{"compound": "Pb₂MgSSe₂", "space_group": "#44", "system": "under uniaxial strain of +0.75% in the [100] direction", "method": "M11", "computed energy gap [eV]": 5.34}
{"compound": "CuSi", "space_group": "#221", "method": "HSE06", "computed energy gap [eV]": 0.00}